{"formula": "LiSrBiCl6", "sg": "P-31c, trigonal", "xc": "r²SCAN+rVV10", "electrons per atom (filled shells, Bi 6s)": 2.0, "band centre from the valence band top (filled shells, Bi 6s) [eV]": -8.66, "electrons per atom (filled shells, Bi 6p)": 1.8, "electrons per atom (filled shells, Cl 3p)": 5.6, "band centre from the valence band top (filled shells, Cl 3p) [eV]": -1.46}
{"formula": "Pr5NiPb3", "sg": "P6_3/mcm, hexagonal", "xc": "r²SCAN", "mean Bader basin volume (Pr) [Å³]": 24.6, "mean Bader basin volume (Ni) [Å³]": 24.5, "mean Bader basin volume (Pb) [Å³]": 43.0}